Computed values

Formula	Symmetry	Case	Functional	Result	experimental value
delafossite CuInO2	R-3m	-	PBE	cell parameter a 3.360 Å; length of lattice vector c 17.52 Å; density 6.117 g/cm^3; average nearest-neighbor distance ⟨d_NN⟩ 1.942 Å	a = 3.292, c = 17.388 Å (delafossite)
HfMoN2	P-3m1	-	PBEsol	cell parameter a 2.926 Å; length of lattice vector c 5.757 Å; density 11.76 g/cm^3; average nearest-neighbor distance ⟨d_NN⟩ 2.205 Å	-
MoTe4W	Pmma	-1% strain applied along the [001] axis	rVV10	E(ε) − E(0) 0.917 meV atom⁻¹; uniaxial tensile stress (negative in compression) -1.107 GPa	-
Li2NbO6Ta	R3	under biaxial strain of -0.75% in the (0001) plane	PBE	ε_zz (z normal to the (0001) plane) 0.443 %	-